First-principles data

LiMgPtGe [F-43m, #216] by r2SCAN, from the optical spectrum → intraband plasma energy ħω_p 6.44 eV
MgAl3Te4I [P3m1, #156] by HSE06 hybrid DFT → calculated band gap Eg 1.81 eV
LaRhBi [F-43m, #216] by GGA-PBE → total magnetic moment per atom 0.00 μB per atom
Cs7AuC58 [P2/m, #10] by GGA-PBEsol → total magnetic moment per atom 0.00 μB per atom